DFT results

Formula  Space group  Case  Method  Remark  Result
2H-WS2 (space group P63/mmc) with Nb replacing 4.17% of the W atoms (7.7×10²⁰ cm⁻³)  -  neutral dopants periodically arranged in the layered bulk, cell fixed to the undoped r2SCAN+rVV10 one, spin-orbit interaction omitted  HSE06 on r2SCAN+rVV10 geometries  not checked against measurements  rigid-band EV − EF of the undoped host at the same hole density 0.454 eV; g(EF) of the undoped host in the rigid-band model at equal hole concentration 2.9e+21 per eV per cm³
Ta(NH)Br2 on N-terminated ε-TaN(10-11)  -  -  rev-vdW-DF2  -  N-H bond length of the adsorbed species 1.03 Å
an isolated pair of neutral Mo and Ir atoms  -  lowest electronic state found  scalar-relativistic r2SCAN  -  energy of the highest occupied orbital at an internuclear distance of 0.35 Å -3.61 eV; energy of the highest occupied orbital at an internuclear distance of 0.4 Å -2.86 eV; energy of the highest occupied orbital at an internuclear distance of 0.45 Å -2.50 eV; energy of the highest occupied orbital at an internuclear distance of 0.5 Å -3.56 eV; energy of the highest occupied orbital at an internuclear distance of 0.6 Å -2.52 eV; energy of the highest occupied orbital at an internuclear distance of 0.7 Å -3.79 eV
amorphous In-Ga-Zn oxide (In:Ga:Zn = 1:1:4)  -  Zn atom (bonded to 5 O; 3.67 Å from the defect) at an O vacancy holding one H (charge +1; as H on metal; the missing O was bonded to 2 Ga and 1 Zn; nearest metals Zn at 1.9 Å, Ga at 1.9 Å, Ga at 1.9 Å, Ga at 3.2 Å and Ga at 3.4 Å)  LAK on r2SCAN geometries  such values missed their lab check; a learned potential made the glass  ⁶⁷Zn NQCC (C_Q) -3.6 MHz
SiMe3(NMe2) adsorbed on hydroxylated rutile SnO2(110), with 4.7 terminal OH and 4.7 bridging OH per nm²  -  0.78 intact molecules per nm²  ωB97M-V//r2SCAN+rVV10  not checked against measurements; depends on the slab's thickness  adsorption energy, defined as E(adsorbate/surface) − E(surface) − E(free adsorbate) -0.77 eV
wurtzite GaN with Sc on 16.7% of the cation sites  -  (0001) film at -3% biaxial strain, one quasi-random Ga40Sc8N48 cell, single domain  PBEsol  not checked against measurements  piezoelectric tensor component e33 0.52 C/m2; piezoelectric tensor component e31 -0.66 C/m2; piezoelectric tensor component e15 -0.46 C/m2; effective thin-film piezoelectric coefficient e31,f -0.84 C/m2
cyclo[CH(CH2CH3)CH2CH2CH2CH2CH2]* → cyclo[C(CH2CH3)CH2CH2CH2CH2CH2]* + H* on Ru(10-11)  -  -  r2SCAN+rVV10//rev-vdW-DF2  not checked against measurements  reaction energy at infinite separation of the adsorbed species -0.12 eV
(La + F)-doped rutile TiO2 (16-f.u. cell, 1 Ti replaced with La, 1 O replaced with F)  -  most stable ordering identified (Cm), optimized at zero stress, undistorted rutile axes labeled so that a ≤ b  PBEsol  the same calculation in PBEsol on the r2SCAN+rVV10 structure missed its lab check; the rutile cell is partly reconstructed; the rutile cell can't hold a distortion that may lower it  optical dielectric constant ε_opt (E ∥ a) 6.51; high-frequency relative permittivity ε∞ in the b direction 6.60; electronic (ion-clamped) permittivity along c 7.73
LaRuGe3  No. 107  after r2SCAN structural relaxation  r2SCAN + Boltzmann transport with a constant mean free path  this method missed its lab check; the bands' parts of the mean Hall coefficient nearly cancel, so unequal scattering could change even its sign  low-field ordinary Hall constant at 295 K for a field applied along the a direction (positive if hole-like) 0.014 ×10⁻¹⁰ m³/C; weak-field ordinary Hall constant at 295 K for a c-axis field (positive if hole-like) 1.80 ×10⁻¹⁰ m³/C; orientationally averaged weak-field ordinary Hall coefficient at 295 K 0.608 ×10⁻¹⁰ m³/C
gaseous B(SiCl3)Cl  -  name: chloro(trichlorosilyl)boron  ωB97M-V//ωB97X-D3(BJ)  not checked against measurements  adiabatic ionization potential 7.15 eV
carbon (C)  No. 227  C PKA, struck atom bonded to 4 C, 35.7 eV transferred, single event, 184 atoms per cell, 0 K, initial momentum along [-1 0.19 0], 47° off the direction to a bonded atom, C lying 3.5 Å downrange at a lateral offset of 0.7 Å  r2SCAN molecular dynamics  -  PKA displacement at t = 2.41 fs 0.56 Å; PKA displacement at t = 3.47 fs 0.78 Å; PKA displacement at t = 5.24 fs 1.11 Å; PKA displacement at t = 7.22 fs 1.44 Å; PKA displacement at t = 11.22 fs 1.97 Å; PKA displacement at t = 16.85 fs 2.28 Å
amorphous SiO2 bearing 4.1 OH groups per square nanometer  -  C atom (in a molecule with no bond to the surface; bonded to H, 2 C and Hf; one of 10 alike) of intact adsorbed HfCp2Me2, surface coverage 0.69 nm⁻²  r2SCAN ΔSCF on r2SCAN+rVV10 geometries  its lab check passed, but had no case like this; one small patch, and a learned potential made the glass; the surface is metastable, as it has a lower form  binding energy Eb of the carbon 1s level with respect to the vacuum level of the surface without adsorbates (calibrated to one measured line) 289.79 eV
an isolated pair of neutral Al and Tl atoms  -  lowest electronic state found, positive if the Tl end is positive  scalar-relativistic r2SCAN  -  electric dipole moment at an internuclear distance of 1.2 Å 0.08 D; electric dipole moment at an internuclear distance of 1.3 Å 0.19 D; electric dipole moment at an internuclear distance of 1.4 Å 0.25 D; electric dipole moment at an internuclear distance of 1.5 Å 0.30 D; electric dipole moment at an internuclear distance of 1.6 Å 0.31 D; electric dipole moment at an internuclear distance of 1.8 Å 0.31 D
SiClF2/PtSi(011), Si-terminated, axes b < a < c  -  -  rev-vdW-DF2  this method missed its lab check  formation energy referenced to gas-phase HF, SiH4, HCl and H2 -4.25 eV
gas-phase ion-pair formation e⁻ + NiCl2(OMe2) → NiCl(OMe2)⁺ + Cl⁻ + e⁻  -  -  ωB97M-V//ωB97X-D3(BJ)  not checked against measurements  thermochemical threshold at 0 K 7.41 eV
Cl-covered Ge(111) with one adatom bound to each topmost Ge  -  etch step (*Ge)3GeCl + HF(g) → (*Ge)3GeF + HCl(g) (HF replacing Cl), lateral cell size: 1.25 nm²  HSE06-D3(BJ)//r2SCAN+rVV10 with a CCSD(T) cluster correction  not checked against measurements  ΔE_ads prior to reaction (< 0 when bound) -0.11 eV; ΔE_rxn with reactants and products at infinite separation 0.43 eV; ΔE (separated reactants → adsorbed products) 0.21 eV; desorption energy of the gas-phase product 0.22 eV
a-InGaZnO4 (low density, 4.75 g/cc)  -  In atom (bonded to 6 O at 2.11 to 2.61 Å), quenched sample no. 8, free of defects  r2SCAN with semicore states  such values missed their lab check, which had only other elements; a learned potential made the glass  ¹¹⁵In quadrupolar coupling constant C_Q 306 MHz
ordered Sc0.125Al0.875N  No. 8  W replacing Al, chemically ordered alloy, 2a site, 4 N neighbors, mean bond length 1.91 Å  r2SCAN with HSE06 band edges  -  zero-phonon line (ZPL) for electron capture at q = +2 2.77 eV; Franck–Condon relaxation energy on electron trapping by the +2 charge state 0.62 eV; average phonon energy for electron capture in charge state +2 90 meV; Huang–Rhys factor (lower bound) for electron capture in the +2 charge state 6.8; classical barrier height Eb for radiationless electron capture at defect charge +2 1.86 eV; emission linewidth at 300 K for electron capture by the +2 charge state 0.57 eV
pristine Pt(111)  -  one impact of a neutral 14.3 eV Xe atom, angle to normal: 45°, impact parameters: 0.97 Å and 1.34 Å (two top-layer Pt atoms), slab temperature: 0 K  r2SCAN molecular dynamics  one trajectory, not a mean  E_kin of the remaining atoms at the final time step (347 fs) 2.84 eV; ΔE_pot(t_end = 347 fs) 2.40 eV; accumulated damping loss E_damp to the surrounding solid at the last time step (t = 347 fs) 2.08 eV
TiN(100) (clean surface)  -  reaction [C4H9N]H* + Ru(EtCp)2 → [C4H9N]Ru(EtCp)* + EtCpH (Ru(EtCp)2 = bis(ethylcyclopentadienyl)ruthenium) at a full inhibitor layer of butylamine (bound by BuNH2 → C4H10N* + ½ H2; 5.6 per nm²), 1.78 nm² periodic slab model  rev-vdW-DF2//r2SCAN+rVV10  not checked against measurements; a structure isn't fully relaxed; from a constrained structure, not a true saddle  transition-state energy relative to the separated reactants 7.16 eV
H + C system (two neutral atoms in free space)  -  lowest-lying state found, unrestricted orbitals  scalar-relativistic r2SCAN  -  net number of unpaired spins at a separation of 0.6 Å 3; net number of unpaired spins at a separation of 0.7 Å 3; net number of unpaired spins at a separation of 0.8 Å 3; net number of unpaired spins at a separation of 0.9 Å 1
a free neutral O atom  -  lowest spin-unrestricted state found  scalar-relativistic r2SCAN  -  net number of unpaired spins 2; highest occupied orbital energy -7.90 eV
3R-tantalum carbosulfide  -  after r2SCAN structural relaxation  r2SCAN  without dispersion, so weakly bound layers or chains may lie too far apart  ρλ along the a axis at constant λ 13.5 ×10⁻¹⁶ Ω m²; resistivity–mean free path product for transport along c, constant-λ approximation 272 ×10⁻¹⁶ Ω m²; ρ×λ figure of merit (constant mean free path, from the isotropic average of the conductivity tensor) 19.8 ×10⁻¹⁶ Ω m²
Y,F-codoped monoclinic ZrO2 (P21/c) with Y on 6.25% of cation sites and F on 3.12% of anion sites  -  cell and ions relaxed to zero stress, single Zr30Y2O62F2 SQS cell  HSE06  not checked against measurements  mean electronic dielectric constant 4.41